Computed values

r²SCAN run on Mg10N (space group R-3m) finished: ρ(300 K) = 9.6 μΩ·cm
r²SCAN run on HoNi2Si2 (space group I4/mmm) finished: ρ(300 K) = 17.0 μΩ·cm
r²SCAN run on Lu2Sc6MgIr9 (space group R-3) finished: ρ(300 K) = 3.0 μΩ·cm
r²SCAN run on ErHgTl (space group P63mc) finished: ρ(300 K) = 43.1 μΩ·cm
r²SCAN run on Ti5Cd4C3 (space group R-3m) finished: ρ(300 K) = 16.8 μΩ·cm
GGA-PBEsol run on Ca2YN2 (space group P-3m1) finished: ρ(300 K) = 9.6 μΩ·cm
r²SCAN run on Y2Cu3Zn8Al6 (space group R-3m) finished: ρ(300 K) = 14.8 μΩ·cm
GGA-PBEsol run on NaPt3O6 (space group Cmmm) finished: ρ(300 K) = 16.4 μΩ·cm
GGA-PBEsol run on Sc2MgTiB4N2 (space group R-3m) finished: ρ(300 K) = 11.0 μΩ·cm
GGA-PBEsol run on YB2C2 (space group I4/mcm) finished: ρ(300 K) = 13.3 μΩ·cm
r²SCAN run on LiErHg2 (space group Fm-3m) finished: ρ(300 K) = 22.5 μΩ·cm
r²SCAN run on InTaS2 (space group P-6m2) finished: ρ(300 K) = 43.9 μΩ·cm
r²SCAN run on TbNiSi2 (space group Cmcm) finished: ρ(300 K) = 18.7 μΩ·cm
r²SCAN run on NbW3C3N (space group Pmm2) finished: ρ(300 K) = 16.7 μΩ·cm
r²SCAN run on MgCu6Zn5 (space group P-3m1) finished: ρ(300 K) = 5.1 μΩ·cm
r²SCAN run on Ca3Rh (space group C2/m) finished: ρ(300 K) = 19.5 μΩ·cm